Crystal & Space group & Case & Method & Result \\
\hline
Nb$_{2}$VW$_{8}$ & #12 & - & DFT-r2SCAN & orbital-resolved DOS at E$_{F}$ for Nb 4d (eV⁻¹ per Nb atom) 0.35; orbital-resolved DOS at E$_{F}$ for V 3d (eV⁻¹ per V atom) 0.49; orbital-resolved DOS at E$_{F}$ for W 5d (eV⁻¹ per W atom) 0.27 \\
Ca$_{8}$RhSn$_{2}$ & #12 & Sn-119 Mossbauer data & DFT-r2SCAN & Sn isomer shift relative to CaSnO$_{3}$ or SnO$_{2}$ 1.83 mm/s; quadrupolar splitting for Sn 0.51 mm/s; electric field gradient V$_{zz}$ at Sn 5.42 ×10²¹ V/m²; asymmetry parameter of the electric field gradient at Sn 0.97 \\
La3MgGaSe7 & P63 & - & r²SCAN+rVV10 & electron effective mass in the ab plane 3.4 mₑ; c-axis electron effective mass 0.66 mₑ \\
K3HoSi2O7 & P63/mcm & - & DFT-r2SCAN & elastic constant C$_{11}$ 169 GPa; elastic constant C$_{12}$ 67.0 GPa; elastic constant C$_{13}$ 58.2 GPa; elastic constant C$_{33}$ 178 GPa; elastic constant C$_{44}$ 49.6 GPa \\
Cs$_{2}$KGaAs$_{2}$ & #72 & - & DFT-HSE06 & theoretical smallest direct gap 1.52 eV; theoretical energy gap including spin-orbit interaction 1.44 eV \\
(H$_{3}$O)(HF)F & #14 & - & r²SCAN+rVV10 & mean atoms-in-molecules (AIM) basin volume for O 16.1 Å³; mean atoms-in-molecules (AIM) basin volume for H 1.1 Å³; mean atoms-in-molecules (AIM) basin volume for F 16.2 Å³ \\
Sc$_{5}$TiCo$_{6}$ & #65 & - & DFT-r2SCAN & Sc 3d PDOS per atom integrated over occupied states 2.0; mean energy of the filled scandium 3d states measured from the Fermi level -1.77 eV; Ti 3d PDOS per atom integrated over occupied states 2.9; mean energy of the filled titanium 3d states measured from the Fermi level -1.88 eV; Co 3d PDOS per atom integrated over occupied states 7.9; mean energy of the filled cobalt 3d states measured from the Fermi level -1.74 eV \\
MnIn$_{2}$SnCl$_{6}$ & #148 & Sn-119 Mossbauer data & r²SCAN+rVV10 & Sn isomer shift relative to CaSnO$_{3}$ or SnO$_{2}$ 4.34 mm/s; quadrupolar splitting for Sn -0.30 mm/s; electric field gradient V$_{zz}$ at Sn 3.65 ×10²¹ V/m²; asymmetry parameter of the electric field gradient at Sn 0.05 \\
PbAs$_{2}$Se$_{4}$ & #166 & - & r²SCAN+rVV10 & ΔE(VB1–VB2) 0.19 eV \\
Ba$_{2}$YSe$_{3}$ & #164 & - & r²SCAN+rVV10 & orbital-resolved DOS at E$_{F}$ for Ba 5d (eV⁻¹ per Ba atom) 0.30; orbital-resolved DOS at E$_{F}$ for Y 4d (eV⁻¹ per Y atom) 0.83; orbital-resolved DOS at E$_{F}$ for Se 4p (eV⁻¹ per Se atom) 0.037 \\
Ge$_{7}$Si$_{9}$ & #6 & - & DFT-r2SCAN & formation energy 0.01 eV per atom \\
kesterite-type copper zinc germanium selenide & - & - & DFT-r2SCAN & mean atoms-in-molecules (AIM) basin volume for Cu 15.2 Å³; mean atoms-in-molecules (AIM) basin volume for Zn 14.6 Å³; mean atoms-in-molecules (AIM) basin volume for Ge 16.6 Å³; mean atoms-in-molecules (AIM) basin volume for Se 28.1 Å³ \\
Sc2MgAg & P4/mmm & - & DFT-r2SCAN & mean atoms-in-molecules (AIM) basin volume for Sc 14.4 Å³; mean atoms-in-molecules (AIM) basin volume for Mg 13.0 Å³; mean atoms-in-molecules (AIM) basin volume for Ag 37.4 Å³ \\
Mg2MoPt9 & P4/mmm & - & DFT-r2SCAN & bulk resistivity times mean free path along the axis where the product is largest 26.0 ×10⁻¹⁶ Ω m²; current spin polarization 6 % \\
Mg8InSn4 & Pm-3m & - & DFT-r2SCAN & absorption cross section per unit volume of a small sphere in water from 400 to 700 nm 7.9 μm²/μm³; absorption cross section per unit volume of a small sphere in water from 700 to 1350 nm 5.3 μm²/μm³ \\
C11H10N2O5S & P-1 & - & r²SCAN+rVV10 & theoretical smallest direct gap 4.45 eV \\